Simulation summary

| Crystal | Space group | Case | Method | Result |
|---|---|---|---|---|
| AlGa$_2$In$_3$N$_6$ | P3m1 | - | DFT-PBEsol | lattice parameter along the a axis 3.338 Å; unit cell dimension c 16.45 Å |
| Bi$_3$Te$_2$Se | P3m1 | P atom occupying a Se lattice site (site 1 of 2), on 1 of 6 sublattice sites | PBE+D3(BJ) | lattice parameter along the a axis 4.311 Å; unit cell dimension c 23.58 Å; avg. dopant–NN distance (3 neighbors) 2.770 Å; volume change per atom -0.931 % |